formula; symmetry; case; measured; theory; result
B2 Hf1; P6/mmm; at the lattice parameters of TiB2; unstrained B2 Hf1 (hexagonal, P6/mmm): shear modulus 236 GPa (average shear modulus), Young's modulus 480 GPa; PBE; "average DOS within approximately ±0.2 eV of the Fermi level 0.093 states/eV per atom; G_VRH 351.6 GPa; VRH-averaged elastic modulus E 832.6 GPa; elastic stiffness constant C11 884.2 GPa; elastic stiffness constant C12 151.5 GPa; elastic stiffness constant C13 284.5 GPa"
Mo1 O4 Ta1; P21/c; -; -; MACE-MPA-0 (machine-learned potential); K0 227 GPa
ordered Hf0.75Zr0.25O2; I-42m; uniaxially strained by +2% along [001]; -; MACE-MPA-0 (machine-learned potential); "strain energy per atom 3.394 meV/atom; stress along the uniaxial loading direction (positive for tension) 4.603 GPa"
Co2RuAl; Fm-3m; on the lattice of Co2FeAl; -; PBEsol; "mean nearest-neighbour (NN) spacing 2.435 angstrom; avg. NN distance at the Ru site (8 neighbors) 2.435 angstrom"
Al1 Ga1 N1 Sb1; Cm; -; -; PBE; V/N 19.0 A^3/atom
Er1 Li1 O8 V3; P3m1; -; -; PBE+U; "lattice parameter a 5.882 angstrom; c 4.942 angstrom"
S1 Se1 Zr1; -; isolated sheet, +3% in-plane biaxial strain; -; GFN1-xTB (tight binding); "hole conductivity effective mass (directional harmonic mean) 0.557 m_0; strain energy per atom 14.71 meV/atom; average in-plane stress (tensile positive) 1.753 N/m"
Ba1 Fe2 O6 Ti1; R3; -; -; PET-OMat-S (machine-learned potential); V/N 12.3 A^3/atom